Computed values

Within r2SCAN shifted to the HSE06 gap, Nb3O5 (Cc) is found to have a refractive index in the long-wavelength limit of 4.28, an optical permittivity ε_opt of 18.3, a refractive index at a wavelength of 589 nm of 2.99, a long-wavelength Δn of 1.158, an optical birefringence at 589 nm of 1.327 and a direct-transition absorption onset at α = 1 × 10⁴ cm⁻¹ of 0.81 eV.
Within r2SCAN+U, Rb4CoSi2O7 (P-1) is found to have a hole eff. mass (12° from [011]) of 2.8 m0 and a valence-band hole effective mass at an angle of 13° to the reciprocal axis a* of 20 m0.
tetragonal HgInBr (No. 129) was studied in r2SCAN+rVV10, where its 5d orbital population per Hg atom (occupied states) equals 10, its band center ε_5d − E_F of occupied Hg states equals -7.01 eV, its 5s orbital population per In atom (occupied states) equals 1.9, its band center ε_5s − E_F of occupied In states equals -3.85 eV, its 5p orbital population per In atom (occupied states) equals 1.2 and its 4p orbital population per Br atom (occupied states) equals 5.3.
Within r2SCAN+rVV10, orthorhombic LiYUSe4 (No. 74) is found to have an abs(m_spin) on U (SOC) of 1.88 Bohr magnetons.
Within r2SCAN+rVV10, Ca2BiSb2 (Immm) (remark: metallic, and in good metals electrons carry most of the heat) is found to have a ratio of bulk modulus to shear modulus of 2.22, a longitudinal acoustic velocity of 3.57 km/s, a transverse elastic wave velocity v_t of 1.89 km/s, an average acoustic velocity of 2.12 km/s, a Θ_D of 203 K and a κ_ph,min of 0.42 W m⁻¹ K⁻¹.
tetragonal Sc2MgAg2Au2In (No. 115) was studied in r²SCAN, where its avg. Bader charge (Sc) equals 1.61 e, its avg. Bader charge (Mg) equals 1.58 e, its avg. Bader charge (Ag) equals -0.85 e, its avg. Bader charge (Au) equals -1.66 e and its avg. Bader charge (In) equals 0.23 e.
trigonal Mg4CdTe5 (No. 156) was studied in r2SCAN+rVV10, where its ab-plane effective electron mass equals 0.17 m0 and its electron effective mass along c equals 3.4 m0.
Within r²SCAN, Sc2CuGe (P21/m) is found to have a minimum Cu–Ge interatomic distance of 2.53 Å and a minimum Sc–Cu interatomic distance of 2.74 Å.
Within r²SCAN, monoclinic NaAl(SO4)2 (No. 12) is found to have an average Bader volume of Na of 9.1 Å^3, an average Bader volume of Al of 3.2 Å^3, an average Bader volume of S of 3.4 Å^3 and an average Bader volume of O of 14.9 Å^3.
monoclinic La4Bi3N2 (No. 12) was studied in r2SCAN+rVV10, where its ħω_p equals 2.02 eV, its v_F,rms equals 3.12 ×10⁵ m/s, its ρλ equals 45.0 ×10⁻¹⁶ Ω m², its ω_p,min equals 0.96 eV, its ω_p,max equals 2.95 eV and its ρ × λ (best axis) equals 25.3 ×10⁻¹⁶ Ω m².
monoclinic PbV4Se8 (No. 12) was studied in r²SCAN, where its average Bader volume of Pb equals 28.1 Å^3, its average Bader volume of V equals 10.1 Å^3 and its average Bader volume of Se equals 30.5 Å^3.
Within r²SCAN, rhombohedral Zn6Ga12Al (No. 148) is found to have a DOS at the Fermi level of 0.32 per eV per atom.
AgMnO2 (Cmcm) was studied in r2SCAN+U, where its electron density-of-states effective mass equals 1.6 m0, its electron effective density of states (Nc) at room temperature equals 5e+19 per cm³, its energy separation to the next conduction band of the same spin equals 0.00 eV, its m_h equals 2.3 m0, its hole density-of-states effective mass equals 2.8 m0 and its VB effective density of states at room temperature equals 1.2e+20 per cm³.
Within r²SCAN, monoclinic Rh4PdPt3 (No. 12) is found to have a computed electronic band gap E_g with SOC included of 0.00 eV.
cubic IrPtZnGa (No. 216) was studied in r²SCAN, where its interband contribution to ε_2 at 0.5 eV equals 35, its interband contribution to ε_2 at 0.75 eV equals 27, its interband contribution to ε_2 at 1 eV equals 22, its interband contribution to ε_2 at 1.25 eV equals 20, its interband contribution to ε_2 at 1.5 eV equals 18 and its interband contribution to ε_2 at 2 eV equals 16.
Within r²SCAN, tetragonal Ta4VMo5 (No. 123) is found to have an elastic modulus c11 of 393 GPa, an elastic modulus c12 of 160 GPa, an elastic modulus c13 of 162 GPa, an elastic modulus c33 of 397 GPa, an elastic modulus c44 of 49.2 GPa and an elastic modulus c66 of 55.2 GPa.
Within r2SCAN+U+rVV10, SrFe2Cl8 (C2/c) is found to have an atomic volume of 28 Å³ per atom.
tetragonal KNaIn2Cl8 (No. 82) was studied in r2SCAN+rVV10, where its avg. Bader charge (K) equals 0.86 e, its avg. Bader charge (Na) equals 0.91 e, its avg. Bader charge (In) equals 1.71 e and its avg. Bader charge (Cl) equals -0.65 e.
rhombohedral Ti4TaNi5Sn5 (No. 160) was studied in r²SCAN, where its N(E_F) including spin-orbit coupling equals 0.30 per eV per atom.
Within r²SCAN, Cs3BaMg2H9 (P-3m1) is found to have an E above hull of 64 meV atom⁻¹, a crystal binding energy relative to isolated atoms of 2.24 eV/atom and a D_calc of 3.62 g cm⁻³.
trigonal BaFe2(PO4)2 (No. 152) was studied in r2SCAN+U shifted to the HSE06 gap, where its direct-transition absorption onset at α = 1 × 10⁴ cm⁻¹ equals 4.11 eV, its computed absorption edge offset above E_g equals 0.50 eV, its direct-transition absorption onset at α = 10 × 10⁴ cm⁻¹ equals 6.47 eV, its linear absorption coefficient (direct transitions, 589 nm) equals 0.00 per μm and its ideal solar conversion efficiency of a 0.5 micron thick PV cell without phonon-assisted absorption equals 0.1 %.
trigonal Ba3ZnGe2O8 (No. 164) was studied in r²SCAN, where its ab-plane effective electron mass equals 0.37 m0 and its electron effective mass along c equals 0.44 m0.
orthorhombic FeAl4O7 (No. 63) was studied in r2SCAN+U, where its heat of formation equals -3.0 eV/atom.
monoclinic C12H8Ag2N4 (No. 15) was studied in r2SCAN + SOC, where its valence-band spin splitting equals 0.00 meV, its valence-band spin-splitting constant equals 0.00 eV Å, its conduction-band spin splitting equals 0.00 meV and its conduction-band spin-splitting coefficient α equals 0.00 eV Å.
Within r²SCAN, FePSe (P21/c) is found to have an electron density-of-states effective mass of 5.9 m0, an electron effective density of states (Nc) at room temperature of 3.6e+20 per cm³, an energy difference between the first and second conduction bands of 0.00 eV, a m_h of 3.6 m0, a hole density-of-states effective mass of 12 m0 and a VB effective density of states at room temperature of 1e+21 per cm³.
monoclinic TiF4 (No. 14) was studied in r2SCAN+rVV10, where its elastic modulus c44 equals 33.2 GPa, its elastic modulus c55 equals 18.8 GPa, its elastic modulus c66 equals 19.9 GPa, its elastic modulus c15 equals -7.9 GPa, its elastic modulus c25 equals 0.7 GPa and its elastic modulus c35 equals -8.5 GPa.
Ga2SbP (P-4m2) was studied in r2SCAN+rVV10, where its heat of formation equals -0.3 eV/atom.
tetragonal Mn3FeNi12 (No. 123) was studied in r²SCAN, where its average Bader volume of Mn equals 10.0 Å^3, its average Bader volume of Fe equals 10.1 Å^3 and its average Bader volume of Ni equals 11.4 Å^3.
Cu2V3(P5TeO20)(PO4) (P1) was studied in r2SCAN+U, where its elastic modulus c45 equals 0.4 GPa, its elastic modulus c46 equals 7.1 GPa and its elastic modulus c56 equals -0.3 GPa.
monoclinic CuMnBr5 (No. 15) was studied in r2SCAN+U+rVV10, where its atomic volume equals 27 Å³ per atom.
orthorhombic Cu2CoSe4 (No. 74) was studied in r²SCAN, where its minimum Cu–Se interatomic distance equals 2.35 Å and its minimum Co–Se interatomic distance equals 2.37 Å.
ScHfCo (C2/m) was studied in r²SCAN, where its avg. Bader charge (Sc) equals 1.36 e, its avg. Bader charge (Hf) equals 0.52 e and its avg. Bader charge (Co) equals -1.88 e.